Simulation summary

Compound  Symmetry  System  Functional  Workfunction [eV]
GaAlAsBi (11-20)  R3m  6.3 Å film  LDA  4.9